According to a switching path (energies and Berry phases in r²SCAN+U), rhombohedral BiFeO3 has an ideal switching field of 11.6 MV/cm.